Computed values

* rutile NbO₂, pressure: 6 GPa: SevenNet-0 (machine-learned potential) enthalpy relative to the fluorite phase -77.70 meV atom⁻¹